| compound | space group | case | functional | result | experimental value |
|---|---|---|---|---|---|
| wurtzite ZnTe | P63mc | -1.5% biaxial strain in the (11-20) plane | TASK | CBM effective mass 0.22 mₑ | unstrained ZnTe (F-43m): electron mass 0.12 m_e (average weighted mass) |
| B2 Mo0.5W0.5 | - | - | HSE12s | cell volume per atom 16 Å3/atom | - |